Calculated properties

Within DFT (LDA), NbO-type MoN is found to have a DOS near EF (about ±0.4 eV) of 0.377 states/eV per atom.